Calculated properties

HSE06 hybrid DFT run on DyNaP2S6 (space group P-1) (remark: 4f levels left out) finished: calculated least direct gap = 3.62 eV
r2SCAN+rVV10 run on C10H10Br2CdN2 (space group Pnnm) finished: mean Bader charge (N) = -1.33 e, mean Bader charge (H) = 0.09 e, mean Bader charge (Cd) = 1.15 e, mean Bader charge (C) = 0.20 e, mean Bader charge (Br) = -0.65 e
r2SCAN+U shifted to the HSE06 gap run on MgMn5Cr(PO4)6 (space group P1) finished: onset of direct absorption at 1 per μm = 3.07 eV, calculated onset above band gap = 0.02 eV, onset of direct absorption at 10 per μm = 3.13 eV, direct absorption at 589 nm = 0.00 per μm, efficiency of an ideal solar cell 0.5 μm thick by direct absorption = 3.7 %
r2SCAN+rVV10 run on C16H10F10KNO (space group P-1) finished: energy above hull = 416 meV/atom, cohesive energy = 4.83 eV/atom, density = 1.82 g/cm³
r2SCAN meta-GGA run on Ga2MoTi3C2 (space group P3m1) finished: states at the Fermi level per eV per atom of its element (Ti 3d) = 0.41, states at the Fermi level per eV per atom of its element (Mo 4d) = 0.36, states at the Fermi level per eV per atom of its element (Ga 4s) = 0.008, states at the Fermi level per eV per atom of its element (Ga 4p) = 0.12, states at the Fermi level per eV per atom of its element (C 2p) = 0.026
r2SCAN+rVV10 run on MnLaSb2 (space group P4/nmm) finished: magnetic moment = 0.00 μB/atom
r2SCAN meta-GGA run on FeCm4OS6 (space group P63mc) finished: field gradient Vzz (Fe) = 14.8 ×10²¹ V/m², field gradient's asymmetry (Fe) = 0.01, field gradient Vzz (O) = 0.78 ×10²¹ V/m², field gradient's asymmetry (O) = 0.07, quadrupole coupling size (O) = 0.485 MHz, highest NQR line (O) = 0.145 MHz
r2SCAN+U run on Cu2NiF5 (space group Cmcm) finished: shear modulus = 19.6 GPa, Young's modulus = 54.3 GPa, Poisson ratio = 0.38, density = 4.55 g/cm³, hydrostatic bulk modulus = 73.9 GPa, universal anisotropy index = 2.0
r2SCAN+rVV10 shifted to the HSE06 gap run on C4H10Cl2CuN2O4 (space group C2/c) finished: refractive index at long wavelengths = 1.66, electronic permittivity = 2.75, refractive index at 589 nm = 1.68, birefringence at long wavelengths = 0.117, birefringence at 589 nm = 0.126, Abbe number = 42
r2SCAN+U run on LiMnF4·H2O (space group Pnma) finished: hole mass (along a) = 3.1 m_e, hole mass (along c) = 3.3 m_e, hole mass (along b) = 9.5 m_e
r2SCAN with spin–orbit coupling run on YS2H2I (space group P21/m) finished: valence spin splitting = 0.00 meV, valence spin splitting coefficient α = 0.00 eV Å, conduction spin splitting = 0.00 meV, conduction spin splitting coefficient α = 0.00 eV Å
r2SCAN+rVV10 run on CsScP2Se4S3 (space group C2) finished: volume = 27.6 Å³/atom